* second intermediate in the aqueous oxidation of the Ge-Si bond of Ge(SiH3)(OH)2-SiH3 (a cluster model of SiGe) by H2O2, 1 further explicit water, etchant at 1 mol/L, multistep oxidation; at this point: with the bond broken and nothing in its place: B3LYP-D4/C-PCM length of the Ge–Si bond to the leaving group 5.315 Å
* gaseous CoCp2⁺, cation of: bis(cyclopentadienyl)cobalt: ωB97M-V//ωB97X-D3(BJ) spin multiplicity of the lowest electronic state 1
* 4H-SiC (space group P63mc), interstitial Ni, 4H polytype, charge +1, spin 1/2, about Cs symmetry, nucleus: Ni with 4 C at 1.90 to 2.07 Å and 6 Si at 2.22 to 2.37 Å, part of the defect and with the most spin: DD-PBE0 on HSE06 geometries spin-up minus spin-down electron count in the atom's Voronoi cell 0.518 electrons
* beta-Si3N4 (space group P63/m), C on Si's site next to P on Si's site, in its lowest form at each charge: r²SCAN (remark: the supercell may bias an open shell's anisotropy; not checked against measurements) P_min (q = 0), lowest principal value of the elastic dipole tensor Pij (P > 0 for expansion) -18.7 eV, middle principal value of the elastic dipole tensor Pij at q = 0 (positive = expands the crystal) -15.3 eV, elastic dipole tensor, max. principal value (q = 0, > 0 for expansion) 0.9 eV
* nickel disilicide (NiSi₂) (space group Fm3̄m), suspended 0.61 nm diameter [100]-oriented nanowire, 12 atoms per unit cell, composition Ni₄Si₈: r²SCAN (remark: partly reconstructed from the ideal cut; magnetic here, unlike the bulk, perhaps spuriously; another spin state competes) density of states at the Fermi level 0.339 states/(eV atom)
* amorphous indium-zinc oxide (1:3 In:Zn), In atom (neighbours O at 2.09, 2.13, 2.16, 2.17 and 2.29 Å; nearest metal Zn at 3.00 Å; 2.59 Å from the defect) at an O vacancy (charge +1; the missing O was bonded to 1 In and 3 Zn; nearest metals Zn at 1.8 Å, Zn at 2.0 Å, Zn at 2.4 Å, In at 2.6 Å and Zn at 3.1 Å): LAK on r2SCAN geometries (remark: not checked against measurements; a learned potential made the glass; it may ionize in a larger cell; the isotropic part lacks core polarization; this form is never the stable one in HSE06) A_iso(¹¹⁵In) 56.0 MHz, A_min(¹¹⁵In) (hyperfine principal value of smallest magnitude) 53.0 MHz, intermediate-magnitude principal value of the ¹¹⁵In hyperfine tensor 53.0 MHz, principal ¹¹⁵In hyperfine coupling constant of greatest magnitude 62.0 MHz
* an adlayer of SiF on Ru/Si-terminated CsCl-type RuSi(110), 0.97 nm² cell: optB88-vdW//rev-vdW-DF2 (remark: not checked against measurements; the surface itself rearranges; at best metastable in rev-vdW-DF2; a forced packing, past saturation) adlayer formation energy per adsorbate at 15.4 nm⁻², from HF(g), SiH₄(g) and H₂(g) -0.90 eV
* α-Ti (space group P63/mmc), Zn on Ti's site next to a vacancy of Ti, in the lowest form on its migration path: r²SCAN (remark: a rival form or path lies close; the same calculation in PBEsol missed its lab check) relaxation volume -9.2 Å3
* reaction Rh(Me-amd)* → Rh(CH3NC(CH3)NCH2)* + H* on Al/Rh-terminated RhAl(110), Me-amd: N,N'-dimethylacetamidinate: RPBE//rev-vdW-DF2 (remark: this method puts whole depositions too far uphill) reaction energy with each species adsorbed separately -0.15 eV
* aqueous cleavage of the In-N bond of [In(OH)3-NH2]⁻ (a cluster model of InN in an alkali) by H2O2 (keeping its O-O bond), 1 M etchant, 3 more waters treated explicitly, bond from the metal to the incoming group forms first: ωB97M-V/SMD//B3LYP-D4 (remark: this method missed its lab check; the metal has fewer neighbors than in many solids, so may react far more easily than its film; the metal may hold too few waters; ωB97M-V's barriers on metals are below measured ones) largest free energy barrier at 25 °C measured from the reactants or any preceding minimum 34.8 kJ/mol, log10 of the per-bond transition state theory rate in s⁻¹ at 25 °C in 1 M etchant 6.7
* Br/Ag(100) with 12.0 Br atoms nm⁻² adsorbed on the originally clean surface, surface unit cell of 1.33 nm²: r2SCAN+rVV10 (remark: a rebuilt layer, which a real surface needn't reach) Q_Bader (mean) of added Br bound to 4 Ag -0.48 e, average Br–Ag bond length of added Br bonded to 4 Ag 2.765 Å
* indium gallium zinc oxide (InGaZnO₄) (space group P2/m), phosphorus at the oxygen position (P_O), ordered-cation cell, O site, neighbours 3 In + 1 Zn, d_avg = 2.12 Å, M = 0 μB (q = +7), M = 1 μB (q = +6), metastable at q = +6: r²SCAN (remark: it has rearranged away from the named sites; one charge is never the lowest (negative U); an unsure charge correction; such values missed their lab check) Franck–Condon shift dFC in charge state +7, from the geometry of charge state +6 1.07 eV, HR factor, q = +7, starting at the q = +6 geometry 51, effective harmonic phonon energy of the q = +7 potential energy curve in the +7/+6 configuration coordinate diagram 17 meV, effective harmonic phonon energy of the q = +6 potential energy curve in the +7/+6 configuration coordinate diagram 15 meV
* cleavage of the Si–Si bond in the Si cluster model Si(OH)₃-SiH₃ by aqueous NH₂O⁻, microsolvated by 3 extra waters, 1 mol/L etchant, associative route: DLPNO-CCSD(T)/CBS//B3LYP-D4 plus ωB97M-V/SMD solvation (remark: this method missed its lab check; B3LYP-D4 and ωB97M-V disagree, so the saddle may be misplaced) largest free energy barrier at 25 °C measured from the reactants or any preceding minimum 47.2 kJ/mol, log10 of the per-bond transition state theory rate in s⁻¹ at 25 °C in 1 M etchant 4.5
* fluorinated alpha-Al₂O₃(0001), 15.3 F/nm², ligand transfer F* + AlCl(CH3)2 → Cl* + AlF(CH3)2, which hands Cl to a top Al atom (originally bonded to 3 O and 3 F; already with 1 Cl in place of as many F), surface unit cell of 1.37 nm²: r2SCAN+rVV10 (remark: this method missed its lab check on barriers; a lower path may exist; a surface atom is also pulled from its site) activation energy from the adsorbed state 1.39 eV, TS energy relative to separated reactants 0.98 eV, reverse barrier height referenced to an intermediate 0.59 eV
* the Σ5 (001) twist grain boundary in rock-salt HfN: r²SCAN site-to-nucleus distance of the largest interstitial site 2.44 Å
* α-cristobalite SiO2(101) with 4.9 single silanols per nm², Y atom (bonded to 15 C, and to O of the surface) of intact adsorbed YCp3, coverage 0.61 per nm²: HSE06 ΔSCF on r2SCAN+rVV10 geometries (remark: not checked against measurements; less sure for a transition metal in a compound) core-level Y 3d5/2 binding-energy shift (relative to Y bonded to 15 C in gaseous YCp3) -0.51 eV
* reaction SiCl₂I₂(a) → SiCl₂I(a) + I(a) on δ-Ni₂Si(100), Ni termination, b < a < c axis convention: harmonic transition-state theory on optB88-vdW//rev-vdW-DF2 (remark: the same calculation in rev-vdW-DF2 missed its lab check on barriers; the barrier may be too low, as DFT didn't follow the whole path) log10 of the forward rate constant in s⁻¹ at 200 °C 10.4, log10 of the forward rate constant in s⁻¹ at 300 °C 10.9, log10 of the forward rate constant in s⁻¹ at 400 °C 11.2, log₁₀ of the surface reaction probability per collision from the gas phase at 300 °C 0.0
* single layer of NbOI₂-type NbOBr₂, at +4% biaxial strain, uniform polarization reversal at fixed lattice, s is the path length over all atoms: r2SCAN+rVV10 (remark: not checked against measurements) energy relative to the start at s = 0.09 Å 16.0 meV per 8-atom cell, energy relative to the start at s = 0.15 Å 74.1 meV per 8-atom cell, energy relative to the start at s = 0.25 Å 170.40 meV per 8-atom cell, energy relative to the start at s = 0.39 Å 51.0 meV per 8-atom cell, energy relative to the start at s = 0.48 Å 19.8 meV per 8-atom cell
* dissociation of adsorbed AlCl₂F into adsorbed AlCl₂ and F on the Al/Co-terminated CoAl(110) surface: optB88-vdW//rev-vdW-DF2 (remark: this method puts whole depositions too far uphill) reaction energy with each species adsorbed separately 0.63 eV
* single Zr atom on freestanding graphene with a divacancy whose 4 edge carbons each bind a single H: RPBE on r2SCAN+rVV10 geometries (remark: not checked against measurements; leaving the opening costs more; a lower state that displaces an atom of the sheet isn't counted) energy barrier for passing through the monolayer from its lowest-energy site 1.50 eV
* first intermediate in the aqueous cleavage of the Si-N bond of SiF-NH at a corner of the cage Si4(NH)6, whose other corners bear H (a cluster model of silicon nitride) by HF2⁻, 3 further explicit waters, etchant at 1 mol/L, associative path; at this point: adduct: B3LYP-D4/C-PCM length of the Si–N bond to the leaving group 1.754 Å
* reaction 8 Al(CH3CH(CH2)CH3)3(g) + Ta(CH3)3Cl2(g) → Al3Ta(s) + 3 Al(CH3CH(CH2)CH3)2(CH3)(g) + 2 Al(CH3CH(CH2)CH3)2Cl(g) + 14 CH3C(CH2)CH3(g) + 7 H2(g): r2SCAN+rVV10//rev-vdW-DF2 (remark: this method missed its lab check, putting depositions too far uphill) ΔEel for the reaction 8.42 eV, ΔG_rxn (200 °C, each gas at 1 bar) -5.80 eV, ΔG_rxn (300 °C, each gas at 1 bar) -8.33 eV, ΔG_rxn (400 °C, each gas at 1 bar) -10.88 eV
* P on S's site beside a vacancy of S in the same plane in free-standing monolayer 2H-MoS2: r2SCAN+rVV10 (remark: such values missed their lab check) (-/2-) double acceptor level above the valence band 2.45 eV, (-/2-) double acceptor level below the conduction band -0.68 eV, ε(-1/-2) vs. vacuum -3.71 eV
* amorphous In-Ga-Zn oxide (In:Ga:Zn = 2:1:3), O atom (bonded to 1 In and 3 Zn; 2.74 Å from the defect) at an O vacancy holding two H (charge 0; as two H on metals; the missing O was bonded to 1 In and 2 Zn; nearest metals Zn at 2.2 Å, In at 2.2 Å, Zn at 2.4 Å, In at 2.9 Å and Zn at 3.2 Å): r²SCAN (remark: not checked against measurements; a learned potential made the glass; with the core hole its sign may differ) O 1s XPS binding energy shift (initial-state approximation) referenced to the mean of all O sites in the defect-free film -0.14 eV, O 1s BE shift (initial state only, same atom, defective minus pristine) -0.05 eV